Q: What does r2SCAN+rVV10 give for C30H34O2 (P-1, No. 2)?
A: The V/N is 8.4 Å3/atom.

Task: estimate the r2SCAN+rVV10 result for As2 Fr2 Ti1 (Ibam, No. 72).
Answer: V_zz at the Fr nucleus -12.1 ×10²¹ V/m², quadrupole asymmetry parameter for francium 0.26, V_zz at the Ti nucleus -4.52 ×10²¹ V/m², quadrupole asymmetry parameter for titanium 0.04, size of the Ti NMR quadrupolar coupling C_Q 27.0 MHz and highest NQR transition frequency for Ti 5.79 MHz

Q: What does r2SCAN give for In1 Na3 O4 Rb2 (Pnnm, No. 58)?
A: The V/N is 17.4 Å3/atom.

Q: What does r2SCAN give for Sr2NiRh3As4 (P-4m2)?
A: The size of the Ni NMR quadrupolar coupling C_Q is 0.991 MHz and the highest NQR transition frequency for Ni is 0.495 MHz.

Q: What does r2SCAN+rVV10 give for K1 Na1 Te1 (Pnma, No. 62)?
A: The electron effective mass along the c axis is 0.23 m0, the m_e*[100] is 0.25 m0 and the electron effective mass m_e* along the b direction is 0.26 m0.

Q: What does r2SCAN shifted to the HSE06 gap give for Be1 Cs1 F4 Rb1 (P2_1/m, No. 11)?
A: The E_onset (direct absorption, α = 1/μm) is 9.17 eV, the theoretical energy difference ΔE (absorption onset minus band gap) is 0.46 eV, the E_onset (direct absorption, α = 10/μm) is 10.06 eV, the direct-transition absorption coefficient α(589 nm) is 0.00 per μm and the ideal PCE at 0.5 μm absorber thickness (direct transitions only) is 0.0 %.

Task: estimate the r2SCAN result for Ca4 Ga1 Si3 (Pmm2, No. 25).
Answer: Re(ε) at 633 nm 7.7 and ε_2 at 633 nm 13

Task: estimate the r2SCAN with spin–orbit coupling result for BaAg2F8 (I422).
Answer: VB spin splitting 0.00 meV and conduction-electron spin splitting 0.00 meV

Q: What does HSE06 give for Tl3Sc2VSe6 (C2/m)?
A: The theoretical smallest direct gap is 0.53 eV.

Task: estimate the r2SCAN result for Nd1 P1 S4 (I4_1/acd, No. 142).
Answer: V_zz at the P nucleus -0.31 ×10²¹ V/m² and quadrupole asymmetry parameter for phosphorus 0.79

Task: estimate the r2SCAN result for Ni2 Sc1 Sn1 (P6_3/mmc, No. 194).
Answer: elastic constant C11 226 GPa, elastic constant C12 93.2 GPa, elastic constant C13 79.2 GPa, elastic constant C33 282 GPa and elastic constant C44 38.3 GPa

Q: What does r2SCAN give for Zr2AuGe2 (P4/mbm) (remark: metallic, and in good metals electrons carry most of the heat)?
A: The B/G ratio is 2.27, the longitudinal wave velocity is 4.80 km s⁻¹, the transverse elastic wave velocity v_t is 2.53 km s⁻¹, the average acoustic velocity is 2.83 km s⁻¹, the Debye temperature θ_D is 319 K and the minimum lattice thermal conductivity is 0.79 W/m-K.